Simulation summary

With r2SCAN+rVV10 with HSE06 band edges, we obtain for the point defect B_{Pb} in rock salt lead selenide (remark: this method missed its lab check) a q_max (stable charge states) of 1 e and a lowest thermodynamically stable charge state of 0.00 e.
With DD-RSH-CAM, we obtain for the point defect W_{As} in monoclinic arsenic triselenide (on the 4e site with 3 Se neighbours at a mean 2.43 Å) (remark: a lower state may be missing) a q_max (stable charge states) of 2 e and a lowest thermodynamically stable charge state of -1 e.
With HSE06, we obtain for the point defect Bi_{Zn} in MgZn₃Se₄ [P4̄3m, No. 215] (an ordered alloy) (remark: a charge may not be stable; a lower state may be missing; a further charge may be stable) a q_max (stable charge states) of 2 e.
Calculations on the point defect Al_{Ti} in rutile titanium dioxide [P4₂/mnm, No. 136] with DD-RSH-CAM (remark: this method missed its lab check) yield a q_max (stable charge states) of 1 e and a lowest thermodynamically stable charge state of -1 e.
Calculations on Co on Al's site in Ga7AlAs8 [F-43m] (an ordered alloy) with HSE06 (remark: this method missed its lab check) yield a q_max (stable charge states) of 0.00 e and a lowest thermodynamically stable charge state of -1 e.
Calculations on Pt on Al's site in In3AlAs4 [P-43m] (an ordered alloy) with r2SCAN+rVV10 with HSE06 band edges (remark: a charge may not be stable) yield a q_max (stable charge states) of 2 e.
Calculations on interstitial Co in InAl3As4 [P-43m] (an ordered alloy) with HSE06 (remark: a lower state may be missing; a charge may not be stable; this method missed its lab check) yield a q_max (stable charge states) of 2 e.
Calculations on the point defect Ca_{In} in ZnInGaO₄ (indium gallium zinc oxide) [R3m, No. 160] with r2SCAN with HSE06 band edges (remark: this method missed its lab check) yield a q_max (stable charge states) of 1 e.
Calculations on the point defect Wᵢ in sphalerite (zinc sulfide) with HSE06 (remark: a lower state may be missing; this method missed its lab check) yield a q_max (stable charge states) of 3 e and a lowest thermodynamically stable charge state of -1 e.
Calculations on the point defect Clᵢ in GaAlSb₂ [P4̄m2, No. 115] (an ordered alloy) with HSE06 (remark: a lower state may be missing; this method missed its lab check) yield a q_max (stable charge states) of 1 e and a lowest thermodynamically stable charge state of -1 e.
Calculations on the point defect Pd_{Pb} in galena (lead sulfide) with r2SCAN+rVV10 with HSE06 band edges (remark: this method missed its lab check) yield a q_max (stable charge states) of 0.00 e and a lowest thermodynamically stable charge state of -2 e.
Calculations on the point defect Er_{Y} in YAl₃N₄ [Cm, No. 8] (an ordered alloy) with DD-RSH-CAM yield a q_max (stable charge states) of 1 e and a lowest thermodynamically stable charge state of 0.00 e.